Simulation summary

crystal  space group  system  theory  remark  theoretical band gap [eV]
orthorhombic In₂TeS  No. 31  (110) slab, 9.4 Å film  PBEsol  doubtful  0.7